DFT results

| Compound | System | Method | Remark | Energy change on moving the solute from its most stable bulk Mo site to the most stable segregation site (negative if bound) [eV] |
|---|---|---|---|---|
| Ni at the Σ11 (332)[1-10] symmetric tilt grain boundary in bcc Mo | 1.07 solute atoms per nm² | DFT (PBEsol) | the same calculation in r2SCAN missed its lab check | -1.40 |